DFT results

According to HSE06@PBE, W4S5Se3 [Pm] (+1% (001) biaxial strain, out-of-plane dimension fixed) has a computed lowest direct band-gap energy E_dir of 1.547 eV.